First-principles data

Compound, Symmetry, Method, Result
Fe2AsI8, Cm, r²SCAN+U+rVV10, average net Bader charge per Fe atom 1.07 e; average net Bader charge per As atom 0.64 e; average net Bader charge per I atom -0.35 e
Mg3Co2Al7, C2/c, DFT (r2SCAN), average net Bader charge per Mg atom 1.55 e; average net Bader charge per Co atom -4.15 e; average net Bader charge per Al atom 0.52 e
(NH3OH)Cl, P21/c, r²SCAN+rVV10, average net Bader charge per N atom -0.62 e; average net Bader charge per H atom 0.53 e; average net Bader charge per Cl atom -0.73 e; average net Bader charge per O atom -0.76 e
RbAgPaSe3, Cmcm, r²SCAN+rVV10, average net Bader charge per Rb atom 0.82 e; average net Bader charge per Ag atom 0.15 e; average net Bader charge per Pa atom 2.09 e; average net Bader charge per Se atom -1.02 e
SrAg2TeO6, P2_1/c, DFT (r2SCAN), average net Bader charge per Ag atom 0.96 e; average net Bader charge per Sr atom 1.66 e; average net Bader charge per Te atom 3.38 e; average net Bader charge per O atom -1.16 e
Y3Ir3Ga, Cmcm, DFT (r2SCAN), average net Bader charge per Y atom 1.68 e; average net Bader charge per Ir atom -1.75 e; average net Bader charge per Ga atom 0.20 e
Na3TiV2O6, C2/m, r²SCAN+U, average net Bader charge per Na atom 0.86 e; average net Bader charge per Ti atom 2.33 e; average net Bader charge per V atom 1.72 e; average net Bader charge per O atom -1.39 e
FeCoPd4, C2/m, DFT (r2SCAN), average net Bader charge per Fe atom 0.78 e; average net Bader charge per Co atom 0.47 e; average net Bader charge per Pd atom -0.31 e
Sc3Hf4, P6_3/m, DFT (r2SCAN), average net Bader charge per Sc atom 0.99 e; average net Bader charge per Hf atom -0.74 e
Ru2ZnSi, Cmcm, DFT (r2SCAN), average net Bader charge per Ru atom -0.67 e; average net Bader charge per Zn atom 0.37 e; average net Bader charge per Si atom 0.96 e
SrCa2PdN, P4/mmm, DFT (r2SCAN), average net Bader charge per Sr atom 1.31 e; average net Bader charge per Ca atom 1.34 e; average net Bader charge per Pd atom -1.94 e; average net Bader charge per N atom -2.05 e
Sr2Pd4SnSb3, P-4m2, DFT (r2SCAN), average net Bader charge per Sr atom 1.43 e; average net Bader charge per Pd atom -0.70 e; average net Bader charge per Sn atom 0.25 e; average net Bader charge per Sb atom -0.11 e
C15 LaRu2, Fd-3m, DFT (r2SCAN), average net Bader charge per La atom 1.30 e; average net Bader charge per Ru atom -0.65 e
ErPaN2Se, I4mm, DFT (r2SCAN), average net Bader charge per Er atom 1.97 e; average net Bader charge per Pa atom 2.50 e; average net Bader charge per N atom -1.59 e; average net Bader charge per Se atom -1.28 e
SnO2, Pbcn, DFT (r2SCAN), average net Bader charge per Sn atom 2.62 e; average net Bader charge per O atom -1.31 e
BaSmCuS3, Cmcm, DFT (r2SCAN), average net Bader charge per Ba atom 1.50 e; average net Bader charge per Sm atom 1.92 e; average net Bader charge per Cu atom 0.40 e; average net Bader charge per S atom -1.27 e